crystal	space group	functional	bulk modulus [GPa]
TiTeS	P3m1	r2SCAN+rVV10	33
Mg3Ni2O4(O2)	C2/m	r²SCAN	169
weberite-type La3TaO7	-	r²SCAN	131
Ti8C3N4	No. 212	r2SCAN+rVV10	250
HfZrN2	No. 123	r²SCAN	273
Lu2PtN2	No. 139	r²SCAN	181
Sc6TeO12	No. 148	r²SCAN	178
SnTe5	P2/m	r2SCAN+rVV10	39
Ti4CO5	C2/m	PBEsol	145
CdZn2Te3	No. 44	r2SCAN+rVV10	49
CaMg30VO32	P4/mmm	r2SCAN+U	165
CuMg2V2O8	P21/c	r²SCAN	113
BaPb2Bi2	No. 139	r2SCAN+rVV10	38
SrAg2GeSe4	No. 23	r2SCAN+rVV10	45
BaLa2O4	No. 227	r²SCAN	93
Mg3HgO4	Cm	r²SCAN	110